{"compound": "tetragonal silicon diselenide", "space_group": "#122", "system": "fixed SiS2 cell", "method": "r2SCAN meta-GGA", "mean distance to the closest neighbouring atom [Å]": 2.254, "avg. NN distance at the Se site (2 neighbors) [Å]": 2.254}
{"compound": "NbW", "space_group": "Fd-3m", "method": "RPA@r²SCAN", "ΔE relative to Cmmm [meV per atom]": -31.55}
{"compound": "tetragonal Al4Bi3Ga2P3", "space_group": "#115", "method": "r2SCAN meta-GGA", "remark": "without LO-TO splitting", "highest Γ-point phonon frequency [cm^-1]": 404}
{"compound": "hexagonal AlAsHNa", "space_group": "#186", "method": "r2SCAN meta-GGA", "lowest q = 0 optical phonon frequency ν_opt (minus sign if imaginary) [cm^-1]": 60.07}